Computed values

With r2SCAN with spin-orbit coupling, we obtain for RbAgTe (space group Pnma, #62) an electronic band gap E_g at the r²SCAN+SOC level of 1.06 eV.
With r2SCAN with spin-orbit coupling, we obtain for BaPbZr2O6 (space group R3, #146) an electronic band gap E_g at the r²SCAN+SOC level of 3.90 eV.
Calculations on KBi3O4I2 (space group Amm2, #38) with r2SCAN with spin-orbit coupling yield an electronic band gap E_g at the r²SCAN+SOC level of 1.63 eV.
With r2SCAN with spin-orbit coupling, we obtain for LaBi3S6 (space group Pmn2_1, #31) an electronic band gap E_g at the r²SCAN+SOC level of 1.27 eV.
With r2SCAN with spin-orbit coupling, we obtain for BiInTeSe2 (space group R3m) an electronic band gap E_g at the r²SCAN+SOC level of 0.54 eV.
Calculations on HgGeSe3 (space group C222_1, #20) with r2SCAN with spin-orbit coupling yield an electronic band gap E_g at the r²SCAN+SOC level of 1.13 eV.
Calculations on Hf2Ru3Sb2 (space group R3m, #160) with r2SCAN with spin-orbit coupling yield an electronic band gap E_g at the r²SCAN+SOC level of 0.64 eV.
Calculations on Rb4HfS4 (space group I-42m, #121) with r2SCAN with spin-orbit coupling yield an electronic band gap E_g at the r²SCAN+SOC level of 2.85 eV.
With r2SCAN with spin-orbit coupling, we obtain for Hf3Pd4Bi4 (space group I-42m, #121) an electronic band gap E_g at the r²SCAN+SOC level of 0.28 eV.
Calculations on Li3LaSbAs (space group P2/m) with r2SCAN with spin-orbit coupling yield an electronic band gap E_g at the r²SCAN+SOC level of 0.41 eV.
With r2SCAN with spin-orbit coupling, we obtain for TlYSe2 (space group R-3m) an electronic band gap E_g at the r²SCAN+SOC level of 1.41 eV.
Calculations on Cs4HgTeF4 (space group P3m1, #156) with r2SCAN with spin-orbit coupling yield an electronic band gap E_g at the r²SCAN+SOC level of 0.25 eV.
Calculations on Li2LaSbS4 (space group C2) with r2SCAN with spin-orbit coupling yield an electronic band gap E_g at the r²SCAN+SOC level of 1.29 eV.
Calculations on Os3GaSiP (space group P2_12_12_1, #19) with r2SCAN with spin-orbit coupling yield an electronic band gap E_g at the r²SCAN+SOC level of 0.17 eV.
With r2SCAN with spin-orbit coupling, we obtain for InPbPSe (space group P3m1, #156) an electronic band gap E_g at the r²SCAN+SOC level of 0.47 eV.
With r2SCAN with spin-orbit coupling, we obtain for tetragonal SnF2 an electronic band gap E_g at the r²SCAN+SOC level of 3.63 eV.
Calculations on Sb2O2IBr (space group Cm) with r2SCAN with spin-orbit coupling yield an electronic band gap E_g at the r²SCAN+SOC level of 2.04 eV.
Calculations on Rb4HfBi2S (space group Pm, #6) with r2SCAN with spin-orbit coupling yield an electronic band gap E_g at the r²SCAN+SOC level of 0.10 eV.
Calculations on In3AsTe3 (space group Pmm2, #25) with r2SCAN with spin-orbit coupling yield an electronic band gap E_g at the r²SCAN+SOC level of 0.15 eV.
With r2SCAN with spin-orbit coupling, we obtain for LiSbO3 (space group R3c) an electronic band gap E_g at the r²SCAN+SOC level of 2.79 eV.